Formula & Space group & Case & Method & Lattice contribution to the thermal conductivity [W/mK] & Lattice contribution to thermal conductivity in the isotopically pure limit [W/mK] & Lattice thermal conductivity at a crystallite size of 100 nm [W/mK] & Phononic thermal diffusivity [mm²/s] & Isochoric heat capacity Cv [MJ/(m³ K)] & Heat-capacity-weighted anharmonic phonon linewidth as a percentage of frequency \\
\hline
monoclinic Sr5Ge2N6 & #15 & T = 300 K & r2SCAN & 1.1 & 1.1 & 1.1 & 0.57 & 1.96 & 3.9 \\